Compound & Case & Theory & Remark & log₁₀ of the uptake selectivity ratio, oxidized Cu over TiO$_2$, at 150 °C & log₁₀ of the uptake selectivity ratio, oxidized Cu over TiO$_2$, at 250 °C & log₁₀ of the uptake selectivity ratio, oxidized Cu over TiO$_2$, at 350 °C \\
\hline
Cu$_2$O(100) (native Cu oxide model, 5.6 bridging OH/nm²) vs. a-TiO$_2$ (4.1 OH/nm²) & initial uptake of TiCl4 with no inhibitor, precursor pressure of 10 Pa & transition-state theory on optB88-vdW//r²SCAN+rVV10 (no better than guessing on published processes) & r2SCAN+rVV10 missed its lab check on sticking probabilities; first steps on ideal surfaces, not a film's selectivity; one patch of a glass that a learned potential made; this approach missed its lab check on selectivity; uptake on TiO2 may be too high & 0.0 & 0.0 & -0.2 \\